Computed values

PBEsol+SOC predicts that orthorhombic SnPbGe$_{2}$ (space group Pmc2$_{1}$) has an electronic density of states near the Fermi level (within about 0.2 eV) of 0.102 states/eV per atom.